Calculated properties

At the HSE06 level, O interstitial near the Ge(001) interface with HfO2 (0.5 Å into the Ge from interface 1, the upper (001) face of Ge against HfO2, bonded to 2 Ge at charge +2, bonded to 1 Ge + 1 Hf at charge -2) (remark: one site in one model; a metastable level; the defect moves or rebonds away from this site; its depth differs with its charge; this method missed its lab check) shows a vertical (Franck–Condon) transition level from charge state -1 to -2, above EV of Ge of 0.55 eV, a reorganization energy in the final charge state, q = -1 → -2 of 0.30 eV and a mass-weighted displacement ΔQ between charge states -1 and -2 of 3.9 amu^½ Å.